Task: estimate the r²SCAN result for Eu2Sn2O7 (Fd-3m).
Answer: max. phonon frequency 742 cm⁻¹, mean phonon frequency 333 cm⁻¹, equivalent Debye temperature for the first phonon frequency moment 638 K, widest gap in the phonon density of states 44 cm⁻¹, zero-point energy correction 61.9 meV/atom and heat capacity per unit mass at constant volume and 298 K 0.331 J g⁻¹ K⁻¹

Q: What does r²SCAN give for La2SeSF2 (P4mm)?
A: The max. phonon frequency is 389 cm⁻¹, the highest zone-center longitudinal optical phonon frequency is 387 cm⁻¹, the mean phonon frequency is 179 cm⁻¹, the equivalent Debye temperature for the first phonon frequency moment is 343 K, the widest gap in the phonon density of states is 0 cm⁻¹ and the zero-point energy correction is 33.3 meV/atom.

Task: estimate the r²SCAN result for BiK3O3 (I-43m).
Answer: max. phonon frequency 592 cm⁻¹, mean phonon frequency 212 cm⁻¹, equivalent Debye temperature for the first phonon frequency moment 408 K, widest gap in the phonon density of states 146 cm⁻¹, zero-point energy correction 39.5 meV/atom and heat capacity per unit mass at constant volume and 298 K 0.416 J g⁻¹ K⁻¹

Q: What does r2SCAN+rVV10 give for C8H20BNaO4 (P2_12_12)?
A: The max. phonon frequency is 3106 cm⁻¹ and the highest zone-center longitudinal optical phonon frequency is 3106 cm⁻¹.

Q: What does r²SCAN give for RhScMgO4 (Imma)?
A: The max. phonon frequency is 688 cm⁻¹, the highest zone-center longitudinal optical phonon frequency is 688 cm⁻¹, the mean phonon frequency is 388 cm⁻¹, the equivalent Debye temperature for the first phonon frequency moment is 744 K, the widest gap in the phonon density of states is 15 cm⁻¹ and the zero-point energy correction is 72.2 meV/atom.

Q: What does r²SCAN give for CuHfSiAs (P4/nmm)?
A: The max. phonon frequency is 350 cm⁻¹, the mean phonon frequency is 187 cm⁻¹, the equivalent Debye temperature for the first phonon frequency moment is 360 K, the widest gap in the phonon density of states is 0 cm⁻¹, the zero-point energy correction is 34.9 meV/atom and the heat capacity per unit mass at constant volume and 298 K is 0.267 J g⁻¹ K⁻¹.

Q: What does r²SCAN give for PdEuP (P6_3/mmc)?
A: The max. phonon frequency is 324 cm⁻¹, the mean phonon frequency is 151 cm⁻¹, the equivalent Debye temperature for the first phonon frequency moment is 289 K, the widest gap in the phonon density of states is 125 cm⁻¹, the zero-point energy correction is 28.1 meV/atom and the heat capacity per unit mass at constant volume and 298 K is 0.244 J g⁻¹ K⁻¹.

Q: What does r2SCAN+rVV10 give for ZnSr2SbP (P2_1/m)?
A: The max. phonon frequency is 388 cm⁻¹, the highest zone-center longitudinal optical phonon frequency is 388 cm⁻¹, the mean phonon frequency is 139 cm⁻¹, the equivalent Debye temperature for the first phonon frequency moment is 267 K, the widest gap in the phonon density of states is 99 cm⁻¹ and the zero-point energy correction is 25.9 meV/atom.

Q: What does r2SCAN+U give for CoCaSrF7 (Pnma)?
A: The max. phonon frequency is 617 cm⁻¹, the highest zone-center longitudinal optical phonon frequency is 617 cm⁻¹, the mean phonon frequency is 256 cm⁻¹, the equivalent Debye temperature for the first phonon frequency moment is 491 K, the widest gap in the phonon density of states is 6 cm⁻¹ and the zero-point energy correction is 47.6 meV/atom.

Task: estimate the r²SCAN result for Sc4GeTe3 (Cmmm).
Answer: max. phonon frequency 236 cm⁻¹, mean phonon frequency 149 cm⁻¹, equivalent Debye temperature for the first phonon frequency moment 285 K, widest gap in the phonon density of states 0 cm⁻¹, zero-point energy correction 27.6 meV/atom and heat capacity per unit mass at constant volume and 298 K 0.299 J g⁻¹ K⁻¹

Q: What does r2SCAN+rVV10 give for InSiTe3 (P-31m)?
A: The max. phonon frequency is 489 cm⁻¹, the mean phonon frequency is 145 cm⁻¹, the equivalent Debye temperature for the first phonon frequency moment is 278 K, the widest gap in the phonon density of states is 119 cm⁻¹, the zero-point energy correction is 26.9 meV/atom and the heat capacity per unit mass at constant volume and 298 K is 0.223 J g⁻¹ K⁻¹.

Q: What does r²SCAN give for LaCN2F (Cmcm)?
A: The max. phonon frequency is 2216 cm⁻¹, the highest zone-center longitudinal optical phonon frequency is 2214 cm⁻¹, the mean phonon frequency is 476 cm⁻¹, the equivalent Debye temperature for the first phonon frequency moment is 913 K, the widest gap in the phonon density of states is 713 cm⁻¹ and the zero-point energy correction is 88.5 meV/atom.

Q: What does r²SCAN give for Pd3K2S4 (Fddd)?
A: The max. phonon frequency is 359 cm⁻¹, the mean phonon frequency is 179 cm⁻¹, the equivalent Debye temperature for the first phonon frequency moment is 342 K, the widest gap in the phonon density of states is 39 cm⁻¹, the zero-point energy correction is 33.2 meV/atom and the heat capacity per unit mass at constant volume and 298 K is 0.395 J g⁻¹ K⁻¹.

Q: What does r²SCAN give for AgCuSbO4 (Imma) (remark: may be too low, without LO-TO splitting)?
A: The max. phonon frequency is 633 cm⁻¹.

Q: What does r²SCAN give for Co2ZnTe4 (Fd-3m) (remark: may be too low, without LO-TO splitting)?
A: The max. phonon frequency is 263 cm⁻¹.

Q: What does r2SCAN+rVV10 give for BiSb3Te6 (Cm)?
A: The max. phonon frequency is 169 cm⁻¹, the mean phonon frequency is 87 cm⁻¹, the equivalent Debye temperature for the first phonon frequency moment is 166 K, the widest gap in the phonon density of states is 0 cm⁻¹, the zero-point energy correction is 16.1 meV/atom and the heat capacity per unit mass at constant volume and 298 K is 0.183 J g⁻¹ K⁻¹.

Q: What does r2SCAN+U give for MnGeTeO6 (P312)?
A: The max. phonon frequency is 737 cm⁻¹, the mean phonon frequency is 406 cm⁻¹, the equivalent Debye temperature for the first phonon frequency moment is 779 K, the widest gap in the phonon density of states is 18 cm⁻¹, the zero-point energy correction is 75.5 meV/atom and the heat capacity per unit mass at constant volume and 298 K is 0.458 J g⁻¹ K⁻¹.

Q: What does r²SCAN give for TiCrMgS4 (Imma) (remark: has imaginary modes; may be too low, without LO-TO splitting)?
A: The max. phonon frequency is 398 cm⁻¹.

Task: estimate the r²SCAN result for Bi2Ca2BaO7 (I4/mmm) (remark: has imaginary modes; may be too low, without LO-TO splitting).
Answer: max. phonon frequency 521 cm⁻¹

Q: What does r²SCAN give for Cr4GaAuS8 (F-43m)?
A: The max. phonon frequency is 409 cm⁻¹, the mean phonon frequency is 243 cm⁻¹, the equivalent Debye temperature for the first phonon frequency moment is 466 K, the widest gap in the phonon density of states is 0 cm⁻¹, the zero-point energy correction is 45.2 meV/atom and the heat capacity per unit mass at constant volume and 298 K is 0.420 J g⁻¹ K⁻¹.

Q: What does r2SCAN+U give for SnMnBi2O6 (R3)?
A: The max. phonon frequency is 619 cm⁻¹, the mean phonon frequency is 286 cm⁻¹, the equivalent Debye temperature for the first phonon frequency moment is 548 K, the widest gap in the phonon density of states is 42 cm⁻¹, the zero-point energy correction is 53.1 meV/atom and the heat capacity per unit mass at constant volume and 298 K is 0.301 J g⁻¹ K⁻¹.

Task: estimate the r2SCAN+rVV10 result for PtS2 (R-3m).
Answer: max. phonon frequency 368 cm⁻¹, mean phonon frequency 252 cm⁻¹, equivalent Debye temperature for the first phonon frequency moment 484 K, widest gap in the phonon density of states 78 cm⁻¹, zero-point energy correction 46.9 meV/atom and heat capacity per unit mass at constant volume and 298 K 0.252 J g⁻¹ K⁻¹

Q: What does r2SCAN+U give for CoV2F9 (C2) (remark: has imaginary modes; may be too low, without LO-TO splitting)?
A: The max. phonon frequency is 711 cm⁻¹.

Q: What does r²SCAN give for Ru2EuSi2 (I4/mmm)?
A: The max. phonon frequency is 405 cm⁻¹, the mean phonon frequency is 229 cm⁻¹, the equivalent Debye temperature for the first phonon frequency moment is 438 K, the widest gap in the phonon density of states is 89 cm⁻¹, the zero-point energy correction is 42.5 meV/atom and the heat capacity per unit mass at constant volume and 298 K is 0.270 J g⁻¹ K⁻¹.